Simulation summary

PBE predicts that ordered Ta0.5Nb0.5C in P-6m2, hexagonal has a DOS within ~0.2 eV of E_F of 0.847 states/eV per atom.
rSCAN gives Hf2Zr2NbN5 in I4/mmm (at 10 GPa) a DOS within ~0.2 eV of E_F of 0.287 states/eV per atom.
PBE predicts that a two-dimensional crystal of GaSbSeTe2 has a DOS within ~0.2 eV of E_F of 0.368 states/eV per atom.
PBEsol gives B2 RuTi in Pm-3m, cubic a DOS within ~0.2 eV of E_F of 0.254 states/eV per atom, an average band velocity magnitude at E_F of 7.363 10⁵ m/s and a melting temperature of 2496 K. In experiments on RuTi (Pm-3m), the melting point is 2130 °C (B2, congruent, approximate).
PBEsol predicts that distrontium cuprate (Sr2CuO3) in Immm, orthorhombic (ε = +1.5% along [010], all other strain components zero) has a DOS within ~0.2 eV of E_F of 0.118 states/eV per atom, a ΔE vs. the undeformed cell of 2.189 meV/atom and a σ (uniaxial, tension positive) of 3.195 GPa.
PBE predicts that CeRhIn5 in P4/mmm (remark: doubtful) has a DOS within ~0.2 eV of E_F of 1.001 states/eV per atom.
PBE gives ordered Hf0.5Zr0.5C in P4/mmm, tetragonal (ε = -4.5% along [100], all other strain components zero) a DOS within ~0.2 eV of E_F of 0.134 states/eV per atom, a ΔE vs. the undeformed cell of 40.45 meV/atom and a σ (uniaxial, tension positive) of -23.40 GPa.
PBEsol predicts that CoPt2NiGe4 in Pm has a DOS within ~0.2 eV of E_F of 0.360 states/eV per atom.
PBE predicts that VHI in P6_3/mmc, hexagonal has a DOS within ~0.2 eV of E_F of 1.243 states/eV per atom, a spin polarization near the Fermi level of 100 % and a max. atomic spin moment m_s of 2.466 μ_B.
PBE gives Ba2FeVO6 (barium iron vanadium oxide) in Pmm2, orthorhombic ((100) plane strained biaxially by -4.5%, remaining dimensions unchanged) a DOS within ~0.2 eV of E_F of 0.245 states/eV per atom, a spin polarization near the Fermi level of -31.33 % and a max. atomic spin moment m_s of 2.850 μ_B.
r²SCAN predicts that Mg4As2Se in P4/mmm, tetragonal has a DOS within ~0.2 eV of E_F of 0.391 states/eV per atom.
PW91 predicts that intermetallic LiMgPt4 in P-6, hexagonal (biaxially strained by +3.6% in the (0001) plane) has a DOS within ~0.2 eV of E_F of 0.552 states/eV per atom, a ΔE vs. the undeformed cell of 33.91 meV/atom and a ⟨σ_∥⟩ (tension positive) of 8.989 GPa.
r²SCAN predicts that ordered In0.5Ga0.5Sb0.75As0.25 in R3m, rhombohedral has a DOS within ~0.2 eV of E_F of 0.020 states/eV per atom.
PBE gives InAuO (indium gold oxide) in Cmme, orthorhombic (under 1.5 GPa pressure) (remark: doubtful) a DOS within ~0.2 eV of E_F of 0.071 states/eV per atom.
revTPSS gives FeCoB2 (iron cobalt boride) in P2_1/m, monoclinic a DOS within ~0.2 eV of E_F of 0.589 states/eV per atom, a spin polarization near the Fermi level of -68.10 % and a max. atomic spin moment m_s of 1.090 μ_B.
rev-vdW-DF2 predicts that SnTiTe4 (tin titanium telluride) in P-3m1, trigonal (under 4.5 GPa pressure) has a DOS within ~0.2 eV of E_F of 0.588 states/eV per atom.